Simulation summary

Compound & Symmetry & Theory & Mean atomic volume [Å³/atom] \\
\hline
FrTlBr$_2$ & R$\bar{3}$m, rhombohedral & optB86b-vdW & 42.5 \\